DFT results

La₂MgTiO₆ [P2₁/c], ion: H, by: interstitial, directions: 3
functional: a learned potential (on structures that it relaxed and DFT didn't)
migration barrier for interstitial H in all three directions, by a learned potential: 0.56 eV